Task: estimate the r²SCAN+D4 result for Bi2Po3 (space group P-3m1).
Answer: magnetic moment 0.00 μB/atom

Q: What does rev-vdW-DF2 give for PtBr₂ (platinum bromide) (space group Pnnm, No. 58)?
A: The magnetic moment is 0.00 μB/atom.

Task: estimate the r²SCAN result for Ba₂CuWO₆ (barium copper tungsten oxide) (space group I4/mmm, No. 139).
Answer: magnetic moment 0.00 μB/atom

Task: estimate the r²SCAN result for Fe₃Se₂S₄ (space group P2₁/c, No. 14).
Answer: magnetic moment 0.00 μB/atom

Q: What does GGA-PBEsol give for La2SiBr2 (space group P21/m)?
A: The magnetic moment is 0.00 μB/atom.

Q: What does HSE give for Na2CuBN2 (space group I4/mmm)?
A: The magnetic moment is 0.00 μB/atom.

Task: estimate the r²SCAN result for Rb₄HgAs₂ (rubidium mercury arsenide) (space group R3̄m, No. 166).
Answer: magnetic moment 0.00 μB/atom

Q: What does r²SCAN give for LaNi₂Ge (lanthanum nickel germanide) (space group R3̄m, No. 166)?
A: The magnetic moment is 0.00 μB/atom.